{"compound": "beta-silicon nitride", "system": "Ir_i, charge -2, spin 1/2, about C3h symmetry, nucleus: Si with 4 N at 1.72 to 1.74 Å, 6.05 Å from the atom with the most spin, mean of 6 alike", "method": "PBEsol on HSE06 geometries", "remark": "this charge is never the stable one", "net unpaired spin inside the atomic Voronoi polyhedron [electrons]": 0.000}
{"compound": "interstitial B at the coincidence interface of B20 CoSi(001) with Ru(0001)", "system": "one solute atom per 0.96 nm², matched at 5:15 surface cells, rotated by 11.6°, Ru strained by 2.5% and -1.4%", "method": "r²SCAN", "remark": "this method missed its lab check; an idealized interface, with no sites tried inside the Ru; r2SCAN probably overstates its magnetism; the host has moments that may be an artifact; the interface was relaxed in a higher electronic state; the conductor would break within itself first", "Rice-Wang strengthening energy per solute atom (positive = strengthening, negative = embrittling), solute remaining on the CoSi surface [eV]": 0.71, "change in work of separation per unit area, solute on the CoSi fracture surface [J/m2]": 0.12}
{"compound": "P-4m2 Si3Ge with 1.9×10²⁰ C atoms/cm³ occupying 1.56% of the Ge positions", "system": "ordered alloy, periodic array of neutral dopants, at the undoped r2SCAN lattice, no spin-orbit coupling", "method": "r²SCAN", "remark": "not checked against measurements", "number of free charge carriers in the host bands per impurity atom": 0.00}
{"compound": "a shorted capacitor of polar (Pca21) Hf0.5Zr0.5O2 (001) between RuAl(110) electrodes", "system": "8 cation planes thick, ordered alloy, CsCl-type RuAl strained to fit the film, abrupt single-domain model, polarization counted from cubic fluorite, with 1/2 H added for each outermost cation at its top interface, at the bottom electrode", "method": "TASK on r2SCAN+rVV10 geometries", "remark": "the same calculation in r2SCAN+rVV10 missed its lab check; includes any change in the interface's bonding", "ΔΦB for electrons (P away from electrode − P toward electrode) [eV]": -0.06}
{"compound": "boron nitride (BN)", "space_group": "F-43m, #216", "system": "(C_N–Mg_B) defect complex, charge 0, atom: Mg with 3 N at 1.83 Å and 1 C at 1.91 Å, part of the defect", "method": "PBEsol ΔSCF on r2SCAN geometries", "remark": "such values missed their lab check, which had only other elements; the frozen core may make Mg's shifts 10 to 20% too large; less sure, as charge may have moved towards the hole", "Mg 2p core-level shift with respect to Mg_B in the -1 charge state [eV]": 1.46}
{"compound": "hydroxylated (0001) surface of α-Al2O3 at a bridging OH coverage of 15.3 nm⁻²", "system": "band of the wag of CH2 bonded to C and Ru (mixed with the bend of OH bonded to two Al; 2 modes per cell) at the reacting site after the step Ru(dmbd)(CO)3 → Ru(dmbd)(CO)2* + CO (dmbd = 2,3-dimethylbutadiene), 1.4 nm² cell", "method": "PBEsol", "remark": "such values missed their lab check in r2SCAN+rVV10; the product may have lower forms", "intensity-weighted mean harmonic frequency [1/cm]": 945}
{"compound": "substitutional N on an O site near the amorphous Al2O3/amorphous InGa3Zn2O8 interface", "system": "1.2 Å into the amorphous Al2O3 from interface 1, at a site bonded to 2 Al + 1 Ga", "method": "HSE06", "remark": "one site in one model; this method missed its lab check", "one third of the trace of the 14N hyperfine tensor A, atom with the most spin, charge state +3 [MHz]": 31.0}
{"compound": "AlOF in the amorphous phase", "system": "ligand transfer F* + Al(C2H5)3 → C2H5* + AlF(C2H5)2, which hands C2H5 to a top Al atom (originally bonded to 4 F and 2 O), 1.39 nm² cell", "method": "r2SCAN+rVV10", "remark": "one site of one small amorphous model; the starting site has a lower form", "equilibrium length of the newly formed C-Al bond in the optimized product structure [Å]": 1.94}
{"compound": "H-covered Ge(001)-2×1", "system": "reaction SiH4(g) + H* → SiH3* + H2(g) (exchange with a surface group; the molecule's Si atom gives one of its own H atoms to the leaving group, and takes the surface's) at a surface Sn atom next to Ge, 2.56 nm² cell", "method": "ωB97M-V//r2SCAN+rVV10", "remark": "not checked against measurements", "energy of adsorption before reaction, with negative values for bound states [eV]": -0.26, "reaction energy from separated reactants to separated products [eV]": -0.27, "ΔE_rxn from the separated reactants to the adsorbed products, prior to desorption [eV]": -0.34, "energy needed to release the adsorbed product into the gas phase [eV]": 0.08}
{"compound": "amorphous indium zinc oxide with an atomic In:Zn ratio of 1:5", "system": "In atom (bonded to 5 O; 3.10 Å from the defect) at an O vacancy holding two H (charge +2; as one H on metal and a hydroxyl; the missing O was bonded to 4 Zn; nearest metals Zn at 1.7 Å, Zn at 2.0 Å, Zn at 2.2 Å, Zn at 2.6 Å and In at 3.1 Å)", "method": "LAK on r2SCAN geometries", "remark": "such values missed their lab check, which had only other elements; a learned potential made the glass; includes a lasting rearrangement of the glass", "indium-115 quadrupolar coupling C_Q [MHz]": -206}
{"compound": "Pd_2 on bare Si(100)-p(2×2) featuring buckled surface dimers, no passivation", "system": "unreacted with the surface", "method": "r2SCAN+rVV10", "remark": "this method missed its lab check; an atom lies within the surface", "heaped or upright minus flat-lying energy difference [eV]": 0.76}
{"compound": "a 6-atom Mo cluster on bare monoclinic ZrO2(-111)", "system": "lowest form found, unreacted with the surface", "method": "r2SCAN+rVV10", "remark": "this method missed its lab check; rests on an intact structure that is metastable against reacting with the surface", "island binding energy per atom with respect to well-separated adatoms (> 0 if bound) [eV]": 2.43, "ΔE for detaching one adatom to infinite separation on the surface [eV]": 3.07}
{"compound": "fluorinated wurtzite ZnO(10-10) with 11.9 F per nm²", "system": "Cl atom (bonded to 3 Zn of the surface) of reacted TiCl4 (split into Cl3Ti (on F, O and Zn) and Cl (on Zn)), coverage 0.75 per nm²", "method": "HSE06 ΔSCF on r2SCAN+rVV10 geometries", "remark": "its lab check passed, but had no case like this; the surface is metastable, as it has a lower form; other products may be lower", "Cl 2p3/2 core-level binding energy (CLBE, from the surface's pre-adsorption vacuum level, aligned to one measured peak) [eV]": 206.14}
{"compound": "bixbyite indium oxide", "system": "Ag_In, on the In site with 6 O neighbours at a mean 2.19 Å, net spin 0 μB at charge 0 and 1 μB at charge -1", "method": "DD-r2SCAN + one-dimensional multiphonon theory with HSE06 coupling", "remark": "depends on where the coupling is taken; such values missed their lab check badly, and real capture can be far faster", "electron-capture cross section of the 0 charge state at 300 K, direct multiphonon process [cm²]": 4.9e-19}
{"compound": "hexagonal ZnO (P63mc) in which Y substitutes for 1.39% of the Zn (dopant concentration 5.9×10²⁰ cm⁻³)", "system": "periodic array of neutral dopants, at the undoped r2SCAN lattice, no spin-orbit coupling", "method": "LAK on r2SCAN geometries", "remark": "not checked against measurements", "dopant-induced energy shift of the lowest-lying state split from the valence-band edge [eV]": -0.259, "VBM spectral weight (lowest split component) [%]": 11, "energy shift upon doping of the second-lowest component of the split valence band maximum [eV]": 0.015, "spectral weight of the second-lowest VBM-derived level [%]": 85}
{"compound": "gas-phase abstraction Ir(ethylcyclopentadienyl)(CO)2 + NH2 → Ir(cyclo[C(CH2CH2)CHCHCHCH])(CO)2 + NH3", "method": "ωB97X-D3(BJ)", "entropy change of the reaction at 298 K and 1 bar [J/(mol K)]": 5.9, "ZPE contribution to the enthalpy of reaction [kJ mol⁻¹]": 0.2}
{"compound": "rutile TiO2", "space_group": "P42/mnm", "system": "Al on Ti's site next to F on O's site, charge -1, spin 1/2, about C1 symmetry, nucleus: Ti with 6 O at 1.98 to 2.04 Å, with the most spin", "method": "DD-PBE0 on HSE06 geometries", "remark": "hardly checked against measurements for such a metal; the orbital term is left out, and may be large", "dipolar hyperfine constant T for ⁴⁷Ti (A∥ = a_iso + 2T) [MHz]": 10.8}
{"compound": "cubic Y2O3", "space_group": "Ia-3", "system": "interstitial H next to interstitial H, charge -1, spin 1/2, about C3 symmetry, nucleus: Y with 6 O at 2.25 to 2.34 Å, 4.44 Å from the atom with the most spin, mean of 3 alike", "method": "r2SCAN on HSE06 geometries", "remark": "this charge is never the stable one; the isotropic part lacks core polarization", "⁸⁹Y isotropic hyperfine coupling constant [MHz]": -2.03, "⁸⁹Y dipolar hyperfine coupling constant T (A∥ = A_iso + 2T) [MHz]": -0.24}
{"compound": "amorphous indium gallium oxide with an atomic In:Ga ratio of 1:1", "system": "mean spectrum of 8 random O atoms, defect-free, quenched sample 6, 1 eV broadening, energy scale calibrated to ZnO's measured peak", "method": "LAK with a full core hole on r2SCAN geometries", "remark": "not checked against measurements; a learned potential made the glass", "X-ray absorption cross-section σ at O K-edge peak 1 of 2 [Mb]": 0.81, "O K-edge XAS peak cross-section (peak 2 of 2) [Mb]": 0.90}
{"compound": "pristine Al(111)", "system": "surface Al atom (bonded to 6 Al, and to F of the adsorbate; 0.4 Å above the adsorbate-free surface's top heavy atom) beside intact adsorbed WF6, coverage 0.91 per nm²", "method": "r2SCAN+rVV10", "remark": "partly dissociated, with a bond stretched by over 18%; at best metastable, as a reacted form is lower", "length of the shortest aluminum–aluminum bond [Å]": 2.82, "maximum Al–Al bond length [Å]": 2.89, "substrate–adsorbate bond distance d(Al–F) [Å]": 1.78}
{"compound": "Pca2₁ HfO2 with 3.12% Be on cation sites, compensated by vacancies on 1.56% of O sites", "system": "(001) film at +2% biaxial strain, one quasi-random Hf31BeO63 cell, uniform polarization reversal with oxygen crossing the cation planes, through Pbcm", "method": "HSE06 on r2SCAN+rVV10 geometries", "remark": "not checked against measurements", "energy barrier for polarization reversal [meV per formula unit]": 211.4}
{"compound": "arsenic vacancy near the HfO2/GaAs(110) interface", "system": "5.0 Å into the GaAs from interface 1, the upper (110) face of GaAs against HfO2, at a site bonded to 4 Ga", "method": "HSE06", "remark": "one site in one model; shallow levels aren't counted; the defect moves or rebonds away from this site", "preferred charge state in the p-type limit (Fermi level at the GaAs VBM) [e]": 1, "stable charge state for the Fermi level at the GaAs conduction band minimum [e]": -3}
{"compound": "non-crystalline Ga2O3", "system": "O vacancy holding one H (charge 0; as H on metal; the missing O was bonded to 3 Ga; nearest metals Ga at 1.9 Å, Ga at 2.2 Å, Ga at 2.3 Å, Ga at 3.0 Å and Ga at 3.5 Å)", "method": "HSE06 on r2SCAN geometries", "remark": "not checked against measurements; a learned potential made the glass; this form is never the stable one in HSE06", "rms width of the whole ESR spectrum from In, Ga and H hyperfine coupling [mT]": 174.4, "standard deviation of the full EPR spectrum due to In, Ga and H hyperfine splittings excluding the largest-contributing nucleus [mT]": 8.2, "spin PR (fraction of the ~180-atom supercell)": 0.018}
{"compound": "interstitial S atom beneath the ZrSi2(021) surface with Si termination", "system": "axes c < a < b, 1.6 S atoms/nm², most stable site up to 2.58 Å deep", "method": "RPBE on rescaled rev-vdW-DF2 geometries", "remark": "the same calculation in rev-vdW-DF2 missed its lab check on pure metals; metastable, as a structure with a displaced host atom lies over 1 eV lower", "S incorporation energy referenced to gaseous H2S minus H2 (negative means exothermic) [eV]": 2.84, "relative energy vs. surface S [eV]": 4.49}
{"compound": "α-cristobalite SiO2(101) surface with 4.9 OCH3 groups per nm²", "system": "C atom (in CH3; bonded to 3 H, and to C of the surface) of reacted InMe3 (split into C2H6In (on O) and C2H6 (with CH3 from the slab, with no bond to the surface)), coverage 0.61 per nm²", "method": "PBEsol ΔSCF on r2SCAN+rVV10 geometries", "remark": "not checked against measurements; other products may be lower", "ΔBE(C 1s) vs. C bonded to 3 H and In in InMe3(g) [eV]": 0.18}
{"compound": "polar orthorhombic (Pca21) HfO2 with Sc on 6.25% of the cation sites and Mo on 3.12% of the cation sites", "system": "stress-free, one quasi-random Hf29Sc2MoO64 cell, uniform polarization reversal through the tetragonal structure", "method": "HSE06 on r2SCAN+rVV10 geometries", "remark": "not checked against measurements", "energy barrier for polarization reversal [meV per formula unit]": 58.6}
{"compound": "decomposition of *HCOOH to *HCO and *OH on CH2CHCH2-modified Rh(211) (CH2CHCH2 coverage 2.8 nm⁻²)", "system": "1.07 nm² cell", "method": "optB88-vdW//rev-vdW-DF2", "remark": "not checked against measurements; an adsorbed state may be short-lived", "energy change of the surface reaction, each species adsorbed on its own [eV]": -0.40}
{"compound": "N diffusion along the coincidence interface of Ir(111) with two sheets of graphene", "system": "matched at 13:16 surface cells, rotated by 13.9°, graphene strained by -0.5% and -0.5%", "method": "RPBE+D4", "remark": "the same calculation in r2SCAN missed its lab check; an idealized interface", "Q along [-101] (formation + migration) [eV]": 0.91, "Q along [1-21] (formation + migration) [eV]": 0.91, "activation energy in the easiest direction minus the bulk value [eV]": -1.20, "segregation-corrected activation energy difference, Qgb + E_seg − Q_bulk (easiest direction) [eV]": -4.43}
{"compound": "hydroxylated monoclinic HfO2(001), with 7.6 bridging OH per nm²", "system": "reaction O-H* + BCl3 → O-BCl2* + HCl (first ligand exchange), 1.06 nm² cell", "method": "transition-state theory on rev-vdW-DF2//r2SCAN+rVV10", "remark": "r2SCAN+rVV10 missed its lab check on barriers; a higher saddle may lie on the way; a lower path may exist", "base-10 logarithm of the forward reaction rate constant (s⁻¹) from the adsorbed complex at 100 °C": 0.1, "base-10 logarithm of the forward reaction rate constant (s⁻¹) from the adsorbed complex at 200 °C": 2.9, "base-10 logarithm of the forward reaction rate constant (s⁻¹) from the adsorbed complex at 300 °C": 4.8, "base-10 logarithm of the forward reaction rate constant (s⁻¹) from the adsorbed complex at 400 °C": 6.1}
{"compound": "a shorted capacitor of polar (Pca21) Hf0.5Zr0.5O2 (001) between Ti-ended TiN(111) electrodes", "system": "8 cation planes thick, ordered alloy, rock-salt TiN strained to fit the film, abrupt single-domain model, polarization counted from cubic fluorite, with Al in place of the metal of the electrode's first plane at its top interface, at the bottom electrode", "method": "TASK on r2SCAN+rVV10 geometries", "remark": "the same calculation in r2SCAN+rVV10 missed its lab check; electrons in the film probably pin an interface's barrier; includes any change in the interface's bonding", "ΔΦB for electrons (P away from electrode − P toward electrode) [eV]": 0.71}
{"compound": "lithium fluoride (LiF)", "space_group": "Fm-3m, #225", "system": "(111) surface plane, 16.1 Å slab, with a stepped cut in a cell of 5.64 × 5.64 Å at 60°, on one of the slab's two faces, for the outermost Li atom", "method": "r²SCAN", "remark": "a lower structure may be missing; may depend on the slab's thickness", "net Bader charge [e]": 0.91, "d_min(Li-F) [Å]": 1.772}
{"compound": "IGZO (InGaZnO4)", "space_group": "P2/m, #10", "system": "(Hf_In–V_Ga) defect complex, with its cations ordered, on the In site with 6 O neighbours at a mean 2.19 Å, net spin 1 μB at charge -1 and 0 μB at charge -2", "method": "DD-r2SCAN", "trap level Et − Ev (-/2-) [eV]": 2.10, "trap depth Ec − Et (-/2-) [eV]": 1.98}